{"compound": "OsAsTe", "space_group": "P21, No. 4", "method": "r²SCAN with spin-orbit coupling", "r²SCAN conduction-band-edge Rashba constant [eV Å]": 0.17, "uniaxial spin fraction at the CB edge (r2SCAN) [%]": 99, "overall uniaxial spin fraction at the conduction band minimum in r²SCAN [%]": 99, "ΔE_valley (VBM, r2SCAN) [meV]": 0.000}
{"compound": "Ba2Lu2S5", "space_group": "Amm2, No. 38", "method": "r²SCAN with spin-orbit coupling", "r²SCAN conduction-band-edge Rashba constant [eV Å]": 0.01, "ΔE_valley (VBM, r2SCAN) [meV]": 0.000}
{"compound": "BiGaO3", "space_group": "Cm, No. 8", "method": "r²SCAN with spin-orbit coupling", "r²SCAN conduction-band-edge Rashba constant [eV Å]": 0.36, "uniaxial spin fraction at the CB edge (r2SCAN) [%]": 77, "overall uniaxial spin fraction at the conduction band minimum in r²SCAN [%]": 77, "ΔE_valley (VBM, r2SCAN) [meV]": 0.000}
{"compound": "CdAs2", "space_group": "I4122, No. 98", "method": "r²SCAN with spin-orbit coupling", "r²SCAN conduction-band-edge Rashba constant [eV Å]": 0.12, "uniaxial spin fraction at the CB edge (r2SCAN) [%]": 84, "overall uniaxial spin fraction at the conduction band minimum in r²SCAN [%]": 84, "ΔE_valley (VBM, r2SCAN) [meV]": 0.000}
{"compound": "In2Te3", "space_group": "Cc, No. 9", "method": "r²SCAN with spin-orbit coupling", "r²SCAN conduction-band-edge Rashba constant [eV Å]": 0.10, "uniaxial spin fraction at the CB edge (r2SCAN) [%]": 85, "overall uniaxial spin fraction at the conduction band minimum in r²SCAN [%]": 79, "ΔE_valley (VBM, r2SCAN) [meV]": 0.000}